Simulation summary

C$_{3}$H$_{5}$AuClN [P2$_{1}$/m] was studied in evGW0@r²SCAN, where its calculated energy band gap equals 6.1 eV.
the Sc-Ir-Al compound ScIrAl [P$\bar{6}$2m] was studied in r2SCAN, where its average DOS within approximately ±0.2 eV of the Fermi level equals 0.614 states/eV per atom, its G$_{VRH}$ equals 30.90 GPa, its modulus of elasticity (Hill average) equals 86.65 GPa, its stiffness matrix element C11 equals 185.2 GPa, its stiffness matrix element C12 equals 122.3 GPa and its stiffness matrix element C13 equals 139.1 GPa.
the La-Pt-Ga-Al compound La$_{2}$Pt$_{4}$GaAl$_{3}$ [P$\bar{4}$m2] was studied in HSE06, where its atomic volume equals 19 Å³/atom.
the Ti-Cr-Ga compound TiCr$_{5}$Ga$_{2}$ [P$\bar{4}$m2] was studied in LAK (remark: doubtful: it includes the strain energy of another functional's geometry), where its E$_{f}$ equals 0.3 eV per atom.
Within PBEsol, GaB$_{2}$NP$_{2}$ [P3m1] (on the lattice of GaB2NAs2) is found to have an elastic Debye temperature θ$_{D}$ of 776.4 K.
AlInPSb [P3m1] was studied in LDA, where its average DOS within approximately ±0.2 eV of the Fermi level equals 0.083 states/eV per atom.
Within LAK, the Nb-Co-Ir compound NbCo$_{2}$Ir [Fm$\bar{3}$m] is found to have a magnetization M of 1.2 μB/atom.
Lu$_{4}$CSeS [Imma] was studied in PET-MAD-S 1.6 (machine-learned potential), where its K$_{0}$ equals 86 GPa.
the Li-Cu-In compound Li$_{6}$Cu$_{2}$In [Immm] was studied in SevenNet-l3i5 (machine-learned potential), where its wavenumber of the lowest-lying optical phonon at the Brillouin zone centre (negative if imaginary) equals 81.13 1/cm.
Within PBEsol, the Ru-Pd compound RuPd$_{5}$ [C2/m] is found to have an average DOS within approximately ±0.2 eV of the Fermi level of 1.607 states/eV per atom.
Within GLLB-SC, the calcium potassium selenide CaK$_{2}$Se$_{2}$ [P$\bar{3}$m1] (-0.8% biaxial strain in the (10-10) plane) is found to have a CBM effective mass of 0.32 mₑ.
Within r2SCAN, the strontium copper bismuth fluoride SrCu$_{2}$BiF$_{8}$ [P$\bar{1}$] is found to have a density of 5.563 g cm⁻³, an average nearest-neighbour interatomic distance of 2.058 Å, a lattice parameter a of 4.049 Å, a b lattice parameter of 5.394 Å, a c-axis length of 8.035 Å and a mean distance d$_{avg}$ of the 4 nearest atoms from the Cu site of 2.003 Å.
alpha-B$_{2}$O$_{3}$ (started as P31) was studied in LDA (remark: doubtful: it includes the strain energy of another functional's geometry), where its total energy with respect to the P3121 structure equals -0.01 meV per atom.
the Ca-Cu-Ga-Al compound Ca$_{2}$CuGa$_{3}$Al$_{4}$ [P$\bar{4}$m2] was studied in vdW-DF3-opt1, where its atomic volume equals 19 Å³/atom.
Within r2SCAN, NiO$_{2}$F [C222$_{1}$] (remark: without LO-TO splitting) is found to have a maximum zone-center phonon frequency (no LO-TO splitting) of 1075 1/cm.
Within PBEsol, the Fe-Co-Ni compound Fe$_{5}$Co$_{2}$Ni [P4$_{2}$/mmc] is found to have a magnetization M of 2.2 μB/atom.
Within LDA, the cobalt rhenium arsenide CoReAs$_{2}$ [P6$_{3}$/mmc] is found to have an E$_{f}$ of 0.0 eV per atom.
orthorhombic antiperovskite Sr$_{3}$SiO was studied in LDA (remark: doubtful: the gap is so narrow that the bands may be inverted), where its CBM effective mass equals 0.11 mₑ.
Within PET-MAD-S 1.6 (machine-learned potential), HgZn$_{2}$S$_{2}$Te [Cm] (remark: without LO-TO splitting) is found to have a maximum zone-center phonon frequency (no LO-TO splitting) of 312 1/cm.
Within PBEsol, the barium aluminum oxide BaAl$_{4}$O$_{7}$ [C2/c] is found to have an atomic volume of 14 Å³/atom.
MgCrGaO4 [Imma] was studied in r2SCAN (remark: not the ground state), where its density equals 4.912 g cm⁻³, its average nearest-neighbour interatomic distance equals 1.912 Å, its lattice parameter a equals 5.817 Å, its b lattice parameter equals 5.889 Å, its c-axis length equals 8.290 Å and its mean distance d$_{avg}$ of the 6 nearest atoms from the Cr site equals 2.002 Å.
Within AM05, Sc3Sb2Te [P-3m1] (on the lattice of Y3Sb2Te) is found to have an average DOS within approximately ±0.2 eV of the Fermi level of 0.472 states/eV per atom.
Within rVV10, TiBr$_{2}$Cl [Ama2] is found to have an atomic volume of 27 Å³/atom.
Within SevenNet-0 (machine-learned potential), the Hf-Zr-Co compound Hf$_{3}$Zr$_{2}$Co$_{2}$ [C2/m] is found to have a wavenumber of the lowest-lying optical phonon at the Brillouin zone centre (negative if imaginary) of 50.63 1/cm.
CaCoCuSi2 [I-4m2] was studied in PBEsol+DMFT, where its calculated energy band gap equals 0.0 eV.
ZrNbGa [I4/mmm] was studied in PET-OMAD-S (machine-learned potential), where its atomic volume equals 19 Å³/atom.
Within HSE06, the Dy-Cu-Ga compound Dy$_{2}$CuGa [P4/mmm] (-1.5% uniaxial strain along [001]) (remark: not the ground state) is found to have an average DOS within approximately ±0.2 eV of the Fermi level of 0.550 states/eV per atom, a spin polarization around the Fermi energy of 16.16 %, a largest atomic spin magnetic moment of 5.099 Bohr magnetons, an E$_{strain}$ of 1.038 meV per atom and an axial stress under uniaxial loading (tensile positive) of -1.165 GPa.
the aluminum vanadium tantalum oxide AlVTa$_{2}$O$_{8}$ [I$\bar{4}$] was studied in r2SCAN, where its E$_{f}$ equals -3.0 eV per atom.
Within r2SCAN, the Ta-Rh-Al compound TaRh$_{2}$Al$_{5}$ [I4/mmm] (at 6 GPa) is found to have a K$_{0}$ of 189 GPa.
Within r²SCAN+rVV10, TiZrSe$_{3}$Te [Cm] (-2% biaxial strain in the (100) plane) is found to have a d$_{max}$ from Se to its first coordination shell of 2.666 Å and an out-of-plane strain normal to (100) of 1.226 %.
Within r2SCAN, Li14MnCuO9 [P3] (+1% biaxial strain in the (0001) plane) is found to have a mean in-plane stress (negative in compression) of 1.552 GPa.
the Pd-Ni-Sn compound Pd$_{2}$NiSn [P4/mmm] was studied in HSEsol, where its ⟨v$_{F}$⟩ equals 2.619 10⁵ m/s, its G$_{VRH}$ equals 73.96 GPa, its modulus of elasticity (Hill average) equals 196.2 GPa, its stiffness matrix element C11 equals 263.0 GPa, its stiffness matrix element C12 equals 151.5 GPa and its stiffness matrix element C13 equals 148.8 GPa.